DFT results

With PBE+D3(BJ), we obtain for a neutral zirconium-on-tantalum antisite (site 2 of 2) in monoclinic HfZrTa2S8 (P2/m, monoclinic) (24-atom cell, chemical potentials of the pure elements) an E_form of -1.42 eV.

With GGA-PBEsol, we obtain for a neutral vacant iodine site (next to 2 Cd and 1 Mg) in a sheet of ordered Mg0.5Cd0.5I2 (36-atom cell, chemical potentials of the pure elements) an E_form of 2.74 eV.

Calculations on a neutral vacant sulfur site (next to 4 Bi and 2 Sb) in a sheet of Bi3SbS3Te3 (20-atom cell, chemical potentials of the pure elements) with r²SCAN (remark: doubtful: it includes the strain energy of another functional's geometry) yield an E_form of 1.72 eV.

Calculations on a neutral silicon-on-nickel antisite in tetragonal RuNiSi4 (P4/mmm, tetragonal) (24-atom cell, chemical potentials of the pure elements) with SevenNet-0 (machine-learned potential) yield an E_form of 1.72 eV.

With MACE-MPA-0 (machine-learned potential), we obtain for a neutral Ag vacancy (site 3 of 3) in CuAg7O4 (R-3m) (24-atom cell, from the pure elements) an E_form of 0.26 eV.

Calculations on the neutral vacancy (site 2 of 2) in dhcp aluminium (36-atom cell, chemical potentials of the pure elements) with GGA-PBEsol (remark: doubtful) yield an E_form of 0.81 eV.

Calculations on a neutral vacant boron site in cubic YB6 (yttrium hexaboride) (Pm-3m, cubic) (28-atom supercell, Y-rich conditions) with MACE-MPA-0 (machine-learned potential) yield an E_form of 1.90 eV.

Calculations on a neutral vacant tantalum site in cubic TaNiSi (F-43m, cubic) (24-atom cell, chemical potentials of the pure elements) with PET-OMat-S (machine-learned potential) yield an E_form of -1.08 eV.

Calculations on a neutral zinc interstitial in trigonal ordered Cd0.5Zn0.5Se (P3m1, trigonal) (32-atom cell, chemical potentials of the pure elements) with GGA-PBE (remark: doubtful: it includes the strain energy of another functional's geometry) yield an E_form of 2.11 eV.

Calculations on a neutral S-on-Se antisite in Mn2SSe (R-3m) (28-atom cell, from the pure elements) with PET-OMat-S (machine-learned potential) yield an E_form of -0.27 eV.

With GGA-PBEsol, we obtain for neutral interstitial lithium in orthorhombic YAlO3 (yttrium monoaluminate) (Imma, orthorhombic) (40-atom cell, chemical potentials of the pure elements) an E_form of 3.83 eV.

Calculations on a neutral vacant iridium site (site 1 of 2) in tetragonal PaIr3 (P4/mmm, tetragonal) (32-atom supercell at +2.4% equibiaxial strain parallel to (001), Ir-rich growth conditions) with r²SCAN (remark: doubtful: it includes the strain energy of another functional's geometry) yield an E_form of 1.96 eV.